First-principles data

- GeP (germanium monophosphide), freestanding sheet: PW91 theoretical band gap 1.72 eV
- A15 Mo3Pt [Pm-3n]: r²SCAN (remark: doubtful: it includes the strain energy of another functional's geometry) formation energy -0.10 eV/atom
- Sn5Ge4Pb [R3m]: GFN1-xTB (tight binding) lowest optical phonon at the zone centre (negative if imaginary) 21.31 cm⁻¹
- Hf2WMoN4 [C2/m], +2.4% uniaxial strain along [010], other dimensions held: r²SCAN mean distance to the nearest neighbour 2.232 Å, shortest distance from N to its first shell of neighbours 2.220 Å, longest distance from N to its first shell of neighbours 2.272 Å